DFT results

harmonic transition-state theory on RPBE//rev-vdW-DF2 run on CH3CH2C(O)CHCHCHCH* + O* → CH3CHC(O)CHCHCHCH* + OH* on Ir(111) (remark: the barrier may be too low, as DFT didn't follow the whole path) finished: lg(kf/s⁻¹) at 200 °C, site-normalised, unit coverages = 2.9, lg(kf/s⁻¹) at 300 °C, site-normalised, unit coverages = 4.6, lg(kf/s⁻¹) at 400 °C, site-normalised, unit coverages = 5.8, log10(k_rev/s⁻¹) at 300 °C, per site at unit coverages = 7.0
harmonic transition-state theory on optB88-vdW//rev-vdW-DF2 run on carbon-depositing step CCN* → CN* + C* on the (0001) face of ruthenium (remark: the same calculation in rev-vdW-DF2 missed its lab check on barriers) finished: log10 of the rate constant of the forward reaction in s⁻¹ at 200 °C = 3.0, log10 of the rate constant of the forward reaction in s⁻¹ at 300 °C = 4.6, log10 of the rate constant of the forward reaction in s⁻¹ at 400 °C = 5.8, log10(k_rev/s⁻¹) at 300 °C, per site at unit coverages = -0.1
harmonic transition-state theory on rev-vdW-DF2 run on reaction Rh(Me-amd)(CO)* → Rh(Me-amd)* + CO* on Rh(111), Me-amd: N,N'-dimethylacetamidinate (remark: this method missed its lab check on barriers; an earlier saddle may be higher) finished: log10 of the rate constant of the forward reaction in s⁻¹ at 200 °C = 6.8, log10 of the rate constant of the forward reaction in s⁻¹ at 300 °C = 7.9, log10 of the rate constant of the forward reaction in s⁻¹ at 400 °C = 8.8, log10(k_rev/s⁻¹) at 300 °C, per site at unit coverages = 13.1
harmonic transition-state theory on r²SCAN+rVV10//rev-vdW-DF2 run on surface reaction CHNH_ads → CNH_ads + H_ads on single-crystal Mo(321) (remark: the same calculation in rev-vdW-DF2 missed its lab check on barriers) finished: log10 of the rate constant of the forward reaction in s⁻¹ at 200 °C = 8.4, log10 of the rate constant of the forward reaction in s⁻¹ at 300 °C = 9.3, log10 of the rate constant of the forward reaction in s⁻¹ at 400 °C = 9.9, log10(k_rev/s⁻¹) at 300 °C, per site at unit coverages = 4.1
harmonic transition-state theory on rev-vdW-DF2 run on reaction AlCpI* → Al(Cp)* + I* on Al-terminated θ-CuAl2(001) (remark: this method missed its lab check on barriers; the saddle has no imaginary mode on a rigid slab) finished: log10 of the rate constant of the forward reaction in s⁻¹ at 200 °C = 8.2, log10 of the rate constant of the forward reaction in s⁻¹ at 300 °C = 8.6, log10 of the rate constant of the forward reaction in s⁻¹ at 400 °C = 8.9, log10(k_rev/s⁻¹) at 300 °C, per site at unit coverages = 9.4